[PBEsol on rescaled r²SCAN geometries] Al2Cu [No. 140], freestanding 0.8 nm (100) film, atomic layers: 8, termination: Al on both faces, as-cut spacing to next Al layer: 1.09 Å, adsorbate: ordered H on top face, coverage: 3.5 atoms/nm², temperature: 300 K, transport direction: [001] (remark: not checked against measurements): ballistic conductance per unit width = 7.83 G₀/nm, area-normalized ballistic conductance = 0.757 ×10¹⁵ S/m², ballistic conductance per unit area normalised by its bulk value = 0.662, conductivity relative to bulk at the same constant relaxation time = 0.513, ballistic conductance relative to the clean film along the same crystal direction = 0.888
[RPBE on rescaled r²SCAN geometries] Al3Os2 [No. 139], freestanding 1.42 nm (001) film, slab of 10 atomic planes cleaved to leave Al 1.26 Å above the underlying Os plane on each face, conduction along [010] at 300 K (remark: not checked against measurements): ballistic conductance per unit width = 9.37 G₀/nm, area-normalized ballistic conductance = 0.507 ×10¹⁵ S/m², ballistic conductance per unit area normalised by its bulk value = 0.944, conductivity relative to bulk at the same constant relaxation time = 1.10